Calculated properties

amorphous SiO2 slab bearing 4.1 OH per square nanometer of surface, band of the Hf-N stretch of N bonded to two C and Hf (mixed with the N-C stretch of CH2 bonded to C and N; the 2nd highest in wavenumber of 3 such; one mode per cell) at the reacting site after the step O-H* + Hf(NEtMe)4 → O-Hf(NEtMe)3* + HNEtMe, lateral cell size 1.5 nm²
functional: rev-vdW-DF2
remark: such values missed their lab check in r2SCAN+rVV10; one small patch, and a learned potential made the glass; the product may have lower forms
harmonic frequency: 517 cm-1